r²SCAN+rVV10 run on clean La2O3(0001) (hexagonal polymorph), etch step CH2F2(g) → CH2F (on 1 La and 1 O) + F (on 3 La), with the surface's La-O formed (CH2F2 breaking its C-F bond), 1.20 nm² surface cell (remark: not checked against measurements; a lower path may exist) finished: Ea (from the adsorbed state) = 2.07 eV, ΔE‡ measured from the separated reactants = 1.63 eV, backward barrier = 3.59 eV, overall energy barrier (largest rise from any state to a later one) = 2.07 eV
optB88-vdW//rev-vdW-DF2 run on elementary step RhCl3* → RhCl2* + Cl* on NH-covered Rh(111) with 7.9 preadsorbed NH per nm², surface cell area 1.01 nm² (remark: the same calculation in rev-vdW-DF2 missed its lab check on clean surfaces' barriers; the layer rearranges into a higher form than its reference, and a lower one may exist; the clean surface's value is doubtful) finished: ΔETS relative to the clean surface (gas-phase reference for both) = 1.02 eV
LAK on r²SCAN geometries run on amorphous In-Ga oxide (In:Ga = 1:2), O atom (bonded to 2 In and 1 Ga; 3.78 Å from the defect) at interstitial H (charge +1; as a hydroxyl; nearest metals Ga at 2.4 Å, In at 2.6 Å, Ga at 3.1 Å, Ga at 3.2 Å and In at 3.2 Å) (remark: such values missed their lab check; a learned potential made the glass; includes a lasting rearrangement of the glass) finished: NQCC C_Q for ¹⁷O = 4.00 MHz
r²SCAN+rVV10 run on bare Mo(110) slab, surface Mo atom (bonded to 10 Mo, and to C and Ru of the adsorbate; level with the adsorbate-free surface's top heavy atom) beside intact adsorbed (2,4-dimethylpentadienyl)(ethylcyclopentadienyl)ruthenium, 0.89 nm⁻² coverage (remark: partly dissociated, with a bond stretched by over 18%) finished: minimum Mo–Mo bond length = 2.65 angstrom, upper end of the Mo–Mo bond-length range = 3.16 angstrom, substrate–adsorbate bond distance d(Mo–C) = 2.21 angstrom, substrate–adsorbate bond distance d(Mo–Ru) = 2.90 angstrom
HSE06 on r²SCAN geometries run on amorphous indium gallium zinc oxide with an atomic ratio of In:Ga:Zn = 1:1:4, In atom (neighbours O at 2.10, 2.11, 2.12, 2.15 and 2.23 Å; nearest metal Zn at 2.98 Å; 4.83 Å from the defect) at an O vacancy holding one H (charge 0; as H on metal; the missing O was bonded to 1 Ga and 2 Zn; nearest metals Zn at 1.7 Å, Ga at 1.8 Å, Zn at 2.1 Å, Zn at 3.1 Å and Zn at 3.2 Å) (remark: not checked against measurements; a learned potential made the glass; it may ionize in a larger cell; this method's Ga and In couplings were 30 to 70% too small in two measured radicals; the isotropic part lacks core polarization; this form is never the stable one in HSE06) finished: Fermi contact term for ¹¹⁵In = 130 MHz, weakest principal hyperfine coupling to the indium-115 nucleus = 127 MHz, intermediate-magnitude principal value of the ¹¹⁵In hyperfine tensor = 128 MHz, principal value of A(¹¹⁵In) with the largest magnitude = 136 MHz
LAK on r²SCAN geometries run on amorphous indium gallium zinc oxide with an atomic ratio of In:Ga:Zn = 2:1:1, Ga atom (bonded to 4 O; to 5 O without the defect; 2.50 Å from the defect) at an O vacancy (charge +2; the missing O was bonded to 2 In and 1 Ga; nearest metals In at 2.0 Å, In at 2.3 Å, Ga at 2.5 Å, In at 3.1 Å and In at 3.4 Å) (remark: such values missed their lab check; a learned potential made the glass; includes a lasting rearrangement of the glass) finished: gallium-71 quadrupolar coupling C_Q = -16.2 MHz
r²SCAN + a Boltzmann size-effect model run on Ca2Pt2Cd (Immm), monocrystalline with (001) top facet, current flow in the plane of that facet and normal to [100], zero surface specularity (remark: not checked against measurements; its bulk resistivity comes from a calculation that missed its lab check) finished: thin-film resistivity at 295 K and 5 nm thickness = 18.2 μΩ-cm, thin-film resistivity at 295 K and 10 nm thickness = 14.8 μΩ-cm, thin-film resistivity at 295 K and 20 nm thickness = 12.8 μΩ-cm
r²SCAN+rVV10 run on SiH2I2 over fluorinated c-In2O3(111) (bixbyite, 3.4 F_br per nm²), coverage 0.56 × 10¹⁴ cm⁻², molecular state (remark: not checked against measurements; partly dissociated, with a bond stretched by over 18%; at best metastable, as a reacted form is lower in r2SCAN+rVV10; a bond of the surface opens) finished: adsorption energy (negative if bound) = -1.91 eV
PBEsol run on substitutional Cl on an Si site at the coincidence interface between tetragonal MoSi2(110) and N-terminated hexagonal wurtzite AlN(000-1), Γ = 1/0.71 atoms/nm², 4:9 interface supercell, twisted by 0.1°, AlN lattice strained -2.8% and -3.1% (remark: the same calculation in r2SCAN missed its lab check; an idealized interface, with no sites tried inside the AlN; the conductor would break within itself first; the fracture surfaces are metastable; includes a transfer of charge that parted faces wouldn't have) finished: ΔW_sep per solute atom (Rice-Wang), solute on the AlN fracture surface, negative for embrittlement = -1.53 eV
optB88-vdW//rev-vdW-DF2 run on reaction Ir(C2H4)2(Cp)* → Ir(C2H4)(Cp)* + C2H4* on Ir(100) (remark: this method puts whole depositions too far uphill; an adsorbate's ring lies on the surface, and has nearly left its metal) finished: ΔrE for separately adsorbed species = -3.60 eV
ωB97X-D3(BJ) run on the gas-phase oxidative addition Cu(acac) + N2H4 → Cu(acac)(NH2)2, acac: acetylacetonate (remark: spin-contaminated) finished: ΔS‡(298 K, 1 bar) relative to separated reactants on the singlet surface = -156.3 J/(mol K), zero-point vibrational energy contribution to the enthalpy of activation from separated reactants along the singlet path = -5.6 kJ mol⁻¹
DLPNO-CCSD(T)/CBS//B3LYP-D4 plus ωB97M-V/SMD solvation run on aqueous cleavage of the Si-C bond of SiF3-CH=CH2 (a cluster model of a low-k film, as made or after a plasma) by HF, microsolvated by 3 extra waters, 1 mol/L etchant, associative route (remark: this method missed its lab check; in ωB97M-V/SMD it lies below a neighboring minimum, so is no barrier from that side) finished: G(TS1) − G(separated reactants) for Si–F bond formation with H transfer at 25 °C = 39.1 kJ mol⁻¹
r²SCAN+rVV10 run on β-Si3N4(0001) with 6.0 NH2 and 6.0 NH per nm², reaction N-AlEt2* + N2H4 → N-AlEt(NHNH2)* + C2H6 (co-reactant's ligand exchange; following N-H* + AlEt3 → N-AlEt2* + C2H6; the grafted Al is bonded to one N and two NH2 of the surface), 1.50 nm² cell (remark: charges from the smooth valence density) finished: Bader atomic charge on the reacting Al centre at the saddle point = 2.35 e, Bader atomic charge on the reacting C centre at the saddle point = -0.38 e, Bader atomic charge on the reacting N centre at the saddle point = -1.08 e, Bader atomic charge on the reacting H centre at the saddle point = 0.50 e
scalar-relativistic ωB97M-V run on pair of neutral Lu and Pb atoms in vacuum, head-on approach along the lowest potential curve found, at the stated c.m. energy (remark: not checked against measurements) finished: apsis of the collision at 300 eV = 1.022 angstrom, apsis of the collision at 1000 eV = 0.777 angstrom, apsis of the collision at 3000 eV = 0.587 angstrom
RPBE//rev-vdW-DF2 run on elementary step CH3OH(ad) → CH2OH(ad) + H(ad) on acac-modified Ru(0001) (ligand density 2.5 nm⁻²), 1.59 nm² cell, acac: acetylacetonate (remark: not checked against measurements) finished: ΔrE for separately adsorbed species = -0.63 eV
PBE0-D3(BJ)//ωB97X-D3(BJ) run on product complex of the gas-phase protolysis Cu(iPr-amd) + H2O2 → Cu(OOH) + HiPr-amd, singlet; HiPr-amd: N,N'-diisopropylacetamidine, iPr-amd: N,N'-diisopropylacetamidinate (remark: not checked against measurements) finished: enthalpy relative to the separated reactants at 298 K = -161.9 kJ mol⁻¹
PBEsol on HSE06 geometries run on rutile SnO2, Mn on the Sn site, charge -1, spin 2, about C2h symmetry, nucleus: Mn with 6 O at 1.95 to 2.12 Å, part of the defect and with the most spin finished: site spin magnetisation (Voronoi-cell integration) = 3.567 electrons
r2SCAN run on Mg-Mo co-doped Pbcn HfO2 (6.25 cat.% Mg, 6.25 cat.% Mo), zero stress, one Hf28Mg2Mo2O64 special quasirandom structure (SQS) (remark: not checked against measurements) finished: shortest pseudocubic lattice parameter = 4.880 angstrom, intermediate-length cell edge in the pseudocubic setting = 5.203 angstrom, max(apc, bpc, cpc) = 5.736 angstrom
HSE06-D3(BJ)//r²SCAN+rVV10 run on (0001) facet of LaF3, ligand transfer F* + MoO2Cl2 → Cl* + MoO2FCl, which hands Cl to a top La atom (originally bonded to 9 F), 1.33 nm² surface cell (remark: r2SCAN+rVV10 missed its lab check on barriers; a higher saddle may lie on the way; a lower path may exist; other bonds change too) finished: reverse activation energy from the adsorbed products = 0.27 eV
r²SCAN+rVV10 run on a-As2Se3, reaction As-Se + HCl → As-Cl + H-Se of one molecule with one As-Se bond, at one 2.43 Å bond picked for a low transition state and for a low product, with the attacked As bonded to 3 Se, and the leaving Se to 2 As at an angle of 88° to the bond, before the molecule comes (remark: a learned potential made the glass) finished: Bader effective charge of the As being attacked = 0.54 e, partial charge (Bader) on the leaving Se = -0.36 e
binary-encounter-Bethe (BEB) theory on G0W0 levels//ωB97X-D3(BJ) run on gaseous Ti(SH)2, name: bis(sulfanyl)titanium (remark: not checked against measurements) finished: total electron ionization cross section at 8 eV = 0.00460 Å², total electron ionization cross section at 10 eV = 0.280 Å², total electron ionization cross section at 12 eV = 1.64 Å², total electron ionization cross section at 15 eV = 3.89 Å², total electron ionization cross section at 20 eV = 7.07 Å², total electron ionization cross section at 30 eV = 10.8 Å²
rev-vdW-DF2 run on bare NiAl(110), ordered monolayer of the carboxylic acid C9H18O2 (R-COOH → RCOO* + ½ H2, R = octyl), 4.33 molecules per nm², 1 per cell (remark: this kind of calculation missed its lab check) finished: d_SAM (top uncoated-surface atom to top adsorbate atom, excl. H) = 10.6 angstrom
LAK ΔSCF on r²SCAN geometries run on TiN(001)/m-ZrO2(010)/TiN(001) stack with 5.5 extra O atoms per nm², N atom (bonded to 1 B at 1.44 Å and 5 Ti at 2.12 to 2.43 Å; bonded to the added B; in the electrode's outer plane) at interstitial B (1.2 Å outside the electrode's outer plane) in a stack (remark: atoms' shifts narrowly missed their lab check; one small model of the interface; includes a wider rearrangement of the stack) finished: N 1s CLS vs. the same atom with the defect absent = 0.95 eV
ωB97M-V/SMD//B3LYP-D4 run on the first transition state in the aqueous cleavage of the Si-O bond of Si(CH3)(OH)2-OSiH3 (a cluster model of a low-k organosilicate) by F⁻, 1 further explicit water, etchant at 1 mol/L, associative path; at this point: Si-F forms finished: Si-O WBO (bond to leaving group) = 0.62, charge of the central Si in Knizia's intrinsic atomic orbital scheme = 1.81 e, IAO charge on the leaving O = -1.04 e, Wiberg bond order (WBO) of the forming silicon–fluorine bond = 0.21